DFT results

crystal, system, theory, remark, shift in adsorption energy vs. the clean surface (positive if weaker) [eV]
Al(dmap) adsorbed on Al-terminated θ-CuAl2(001) precovered with 2.7 dmap per nm², "1.83 nm² cell, dmap: 1-dimethylamino-2-propoxide", optB88-vdW//rev-vdW-DF2, the same calculation in rev-vdW-DF2 missed its lab check on clean surfaces; the surface itself rearranges; the search may have missed a lower arrangement of the layer; the clean surface's cell may differ in width; it binds differently on the clean surface, 1.84
Al(CH3)2 on Al/Ni-terminated NiAl(110) with 8.5 preadsorbed CO per nm², 0.94 nm² cell, r2SCAN+rVV10//rev-vdW-DF2, the same calculation in rev-vdW-DF2 missed its lab check on clean surfaces; it binds differently on the clean surface, 0.40
O(ads) on Mo(110) predosed with O to 11.4 atoms per nm², 1.75 nm² cell, optB88-vdW//rev-vdW-DF2, the same calculation in rev-vdW-DF2 missed its lab check on clean surfaces; the layer rearranges into a lower form than its reference; the clean surface's cell may differ in width, 0.85
SiH3SiH2 on Si-precovered Ru(0001) (11.8 Si/nm²), 1.02 nm² cell, optB88-vdW//rev-vdW-DF2, the same calculation in rev-vdW-DF2 missed its lab check on clean surfaces; the surface itself rearranges; the layer rearranges into a lower form than its reference; an adsorbate has partly split; an adsorbed state may be short-lived, 3.07
NH2 on acac-precovered Ir(111) (1.9 acac/nm²), "1.61 nm² cell, acac: acetylacetonate", r2SCAN+rVV10//rev-vdW-DF2, the same calculation in rev-vdW-DF2 missed its lab check on clean surfaces; the clean surface's cell may differ in width, 0.19
H2 adsorbed on the mixed nickel/silicon-terminated (111) face of NiSi already covered with 5.2 hydrogen atoms per square nanometer, 1.16 nm² cell, r2SCAN+rVV10//rev-vdW-DF2, the same calculation in rev-vdW-DF2 missed its lab check on clean surfaces; the search may have missed a lower arrangement of the layer; it binds differently on the clean surface, -0.14
Rh(CH3NC(CH3)NCH2)(CO)2 adsorbed on Rh(111) precovered with 23.5 B per nm², 1.57 nm² cell, optB88-vdW//rev-vdW-DF2, the same calculation in rev-vdW-DF2 missed its lab check on clean surfaces; the surface itself rearranges; the layer rearranges into a lower form than its reference; an adsorbed state may be short-lived; a bond is so stretched that an adsorbate may be little more than its pieces; a ligand is bound by another atom than usual; the search may have missed a lower arrangement of the layer; it binds differently on the clean surface, -0.05
MoOCl4(ads) on Si-terminated t-MoSi2(112) (H precoverage = 7.3 nm⁻²), 1.24 nm² cell, rev-vdW-DF2, "this method missed its lab check on clean surfaces; the layer rearranges into a higher form than its reference, and a lower one may exist; the surface itself rearranges; it may split as it lands", 0.58
Cp adsorbed on Si-terminated CoSi2(111) precovered with 2.0 Co(Cp) per nm², 1.49 nm² cell, RPBE//rev-vdW-DF2, the same calculation in rev-vdW-DF2 missed its lab check on clean surfaces; the clean surface's cell may differ in width, 0.46